First-principles data

formula, system, theory, remark, adiabatic ionization potential [eV]
gaseous Cr(CO)4(NH3), name: amminetetracarbonylchromium, PBE0-D3(BJ)//ωB97X-D3(BJ), not checked against measurements; the double hybrid and the other functionals disagree; a ground state's spin is unsure, 6.83